Simulation summary

Within DFT-HSE06, the γ-orthorhombic B (0 1 0) surface (terminated by B (out of 3 B) over 2 B (out of 3 B), 2 B, 2 B, 2 B, 2 B, 3 B, 3 B and 2 B, from the bulk band edges) is found to have a valence band maximum below the vacuum level of 6.34 eV.

Within r²SCAN with HSE06 band edges, an oxygen monovacancy in orthorhombic MgSeO₃ (Pnma) (site 8d at 0.18 0.08 0.36, in the growth that favours it most) (remark: further charges may be stable) is found to have an E_f(q = +2, E_F = E_VBM) of -1.51 eV, an E_f(q = +1, E_F = E_VBM) of -0.18 eV and an E_f(q = 0, E_F = E_VBM) of 1.81 eV.